{"formula": "YScCu2Si2", "sg": "Imm2", "xc": "BEEF-vdW", "remark": "doubtful: the cell and its end members may not have kept one structure", "energy of mixing from YCuSi and ScCuSi in the P63/mmc structure [meV/atom]": 23.3}